First-principles data

[DFT (PBE)] rutile SnO2: lowest optical phonon at the zone centre (negative if imaginary) = 110.2 cm⁻¹
[DFT-LDA] NaZnAs (space group P4/nmm), +2.25% biaxial strain in the (001) plane, other dimensions held: lowest optical phonon at the zone centre (negative if imaginary) = 63.89 cm⁻¹
[PET-MAD-S 1.6 (machine-learned potential)] GaBAsSb (space group P3m1) (remark: doubtful: it relaxed to a cell whose proportions differ from the given one's by over 8%): lowest optical phonon at the zone centre (negative if imaginary) = 29.41 cm⁻¹
[PET-MAD-S 1.6 (machine-learned potential)] PbWO4 (space group I41/amd): lowest optical phonon at the zone centre (negative if imaginary) = 27.87 cm⁻¹
[DFT (PBEsol)] WSe2, 2D sheet: lowest optical phonon at the zone centre (negative if imaginary) = 171.3 cm⁻¹
[PET-OMAD-S (machine-learned potential)] ordered Sn0.2Si0.8C (space group P3m1): lowest optical phonon at the zone centre (negative if imaginary) = 97.94 cm⁻¹
[SevenNet-l3i5 (machine-learned potential)] WSeTe, 2D sheet, +0.8% in-plane biaxial strain: lowest optical phonon at the zone centre (negative if imaginary) = 94.83 cm⁻¹
[PET-OMat-S (machine-learned potential)] dhcp Pd, (0001) plane strained biaxially by +2%: lowest optical phonon at the zone centre (negative if imaginary) = 57.56 cm⁻¹
[MEAM (force field)] osbornite (TiN), (001) plane strained biaxially by -3%: lowest optical phonon at the zone centre (negative if imaginary) = 464.4 cm⁻¹
[PET-MAD-S 1.6+D3(BJ) (machine-learned potential)] Mo2S2SeTe (space group P3m1): lowest optical phonon at the zone centre (negative if imaginary) = 28.40 cm⁻¹
[DFT (PBE)] B2 NiAl, -1.6% axial strain in the [001] direction: lowest optical phonon at the zone centre (negative if imaginary) = 290.3 cm⁻¹
[DFT (PBEsol)] TiO2 (space group P3221), at the lattice parameters of GeO2: lowest optical phonon at the zone centre (negative if imaginary) = 112.1 cm⁻¹, mean electronic relative permittivity = 4.480, long-wavelength refractive index (mean over directions) = 2.117, birefringence (extraordinary less ordinary index) = 0.098; vs experiment: unstrained TiO2 (anatase, I41/amd): refractive index = 2.5612 (at 589.3 nm); unstrained TiO2 (rutile, P42/mnm): electronic permittivity = 7 (single crystal, direction not clearly stated), size of the birefringence = 0.279 (single crystal, at 650 nm)
[PET-OMat-S (machine-learned potential)] HfWN2 (space group P-3m1): lowest optical phonon at the zone centre (negative if imaginary) = 114.3 cm⁻¹
[DFT (PBE)] Zn2CdO3 (space group Cmc21), +3% biaxial strain in the (001) plane: lowest optical phonon at the zone centre (negative if imaginary) = 78.92 cm⁻¹
[DFT (PBE)] ordered Ti0.5Zr0.5N (space group P4/mmm), 8 GPa: lowest optical phonon at the zone centre (negative if imaginary) = 225.2 cm⁻¹
[DFT (PBEsol)] Sr2ZnN2 (space group I4/mmm): lowest optical phonon at the zone centre (negative if imaginary) = 110.2 cm⁻¹
[GFN1-xTB (tight binding)] ordered Mo0.5W0.5S2 (space group P-6m2), (0001) plane strained biaxially by -1% (remark: doubtful: it relaxed to a cell whose proportions differ from the given one's by over 8%): lowest optical phonon at the zone centre (negative if imaginary) = 23.97 cm⁻¹
[CHGNet 0.3.0 (machine-learned potential)] marcasite-type RuP2 (space group Pnnm), (100) plane strained biaxially by -1.5%: lowest optical phonon at the zone centre (negative if imaginary) = -119.4 cm⁻¹
[PBE+D3(BJ)] MoSeTe (space group P63mc), (0001) plane strained biaxially by -1%: lowest optical phonon at the zone centre (negative if imaginary) = 31.97 cm⁻¹, mean electronic relative permittivity = 16.62, long-wavelength refractive index (mean over directions) = 4.077
[DFT (PBEsol)] GaAlAsSb (space group Pmm2): lowest optical phonon at the zone centre (negative if imaginary) = 63.53 cm⁻¹
[MACE-MPA-0+D3(BJ) (machine-learned potential)] KNbS3 (space group R3m): lowest optical phonon at the zone centre (negative if imaginary) = 77.74 cm⁻¹
[MACE-MPA-0+D3(BJ) (machine-learned potential)] LaBiAl2O6 (space group P-3m1): lowest optical phonon at the zone centre (negative if imaginary) = 70.09 cm⁻¹
[GFN1-xTB (tight binding)] ordered InP0.5As0.5 (space group P3m1), (0001) plane strained biaxially by +2%: lowest optical phonon at the zone centre (negative if imaginary) = 19.51 cm⁻¹
[DFT-LDA] vacancy-ordered double perovskite Cs2SnBr6, at the lattice parameters of Cs2SnCl6: lowest optical phonon at the zone centre (negative if imaginary) = 41.73 cm⁻¹
[DFT (PBEsol)] C, 2D sheet: lowest optical phonon at the zone centre (negative if imaginary) = 874.4 cm⁻¹
[rev-vdW-DF2] AlN, sheet, +1.6% biaxial strain in its plane: lowest optical phonon at the zone centre (negative if imaginary) = 430.2 cm⁻¹
[DFT-LDA] SnGeS2Se2 (space group Pm), under uniaxial strain of +2.4% in the [001] direction, other dimensions fixed: lowest optical phonon at the zone centre (negative if imaginary) = 75.04 cm⁻¹
[MACE-MPA-0 (machine-learned potential)] CaAl2ZrO6 (space group Imm2): lowest optical phonon at the zone centre (negative if imaginary) = -163.2 cm⁻¹
[PW91] ordered Hg0.5Zn0.5S (space group P3m1): lowest optical phonon at the zone centre (negative if imaginary) = 35.06 cm⁻¹
[PET-OMat-S (machine-learned potential)] Mg5SSe3Te (space group Imm2): lowest optical phonon at the zone centre (negative if imaginary) = 42.96 cm⁻¹
[PET-MAD-S 1.6 (machine-learned potential)] TaNbN2 (space group P-6): lowest optical phonon at the zone centre (negative if imaginary) = 151.1 cm⁻¹
[DFT (PBE)] ordered In0.5Al0.5Sb (space group R3m), shear strain of +4.5% between the [1-100] and [0001] directions: lowest optical phonon at the zone centre (negative if imaginary) = 39.55 cm⁻¹